| Compound | Space group | Method | Total magnetic moment per atom [μB per atom] |
|---|---|---|---|
| Sr$_7$SiN$_6$ | Pbcn, orthorhombic | DFT-r2SCAN | 0.0 |
| CaAu4Ge2 | Cmmm | DFT-r2SCAN | 0.0 |
| CuZn$_2$BO$_4$ | I$\bar{4}$2m, tetragonal | DFT-HSE06 | 0.0 |
| Mg$_2$NiO$_3$ | C2/m, monoclinic | r2SCAN+U | 0.0 |